With ωB97X-D3(BJ), we obtain for the gas-phase conversion of WO2Cl2 to WO2ClI via protonolysis by HI with release of HCl a W-I bond length in the first product (bond formed by the reaction) of 2.58 Å, a Mayer bond order of the new W-I bond in the first product of 1.13, a Hirshfeld charge q(W) in the first product of 0.70 e, a newly formed H–Cl bond distance in product 2 of 1.28 Å and a MBO of the newly formed H–Cl bond in product 2 of 0.99.